Computed values

Pd3P2S8 (P-3m1) (-1.5% uniaxial strain along [1-100]) was studied in PBE+D3(BJ), where its average strain perpendicular to the loading direction equals 0.441 %.